First-principles data

* amorphous mixed oxide of indium, gallium and zinc in the atomic proportions 2:3:1, Ga atom (bonded to 4 O at 1.82 to 1.88 Å) (the higher in coupling of 2 such), sample 8, generated by quenching, no defect introduced: r²SCAN with semicore states (remark: such values missed their lab check; a learned potential made the glass) ⁷¹Ga quadrupolar coupling constant C_Q 15.9 MHz
* amorphous InGaZnO4, Ga atom (bonded to 4 O; 2.81 Å from the defect) at an O vacancy with one H 4.1 Å away (charge -1; as H on metal; the missing O was bonded to 2 Ga and 1 Zn; the metals nearest to the vacant site are In at 2.0 Å, In at 2.1 Å, In at 2.4 Å, Ga at 2.8 Å and Ga at 3.5 Å): HSE06 on r²SCAN geometries (remark: such values missed their lab check; a learned potential made the glass; it may ionize in a larger cell; metals trap two of the electrons, and in HSE06 such forms are almost never as stable as charge +1) ⁷¹Ga quadrupolar coupling constant C_Q 24.4 MHz